Compound & Theory & Remark & Result \\
\hline
Lu3Si5/InGaAs2(001) stack & r2SCAN & - & interfacial energy per unit area (γ_int) 0.10 J m⁻² \\
Pd(001) coating on lithium niobate-structured LiTaO3(10−10) & r²SCAN+rVV10 & - & interface distance d_int 1.41 Å \\
P63/mmc Ti3Al(10-10) grown on I4/mmm Bi2O2Se(112) & r²SCAN+rVV10 & this method failed a lab check: work of separation & W_sep 3.55 J m⁻² \\
TaGe2/ZnO(0001) stack & r²SCAN with HSE06 band edges & this method failed its lab check & n-type barrier height -0.84 eV; p-type barrier height 3.34 eV \\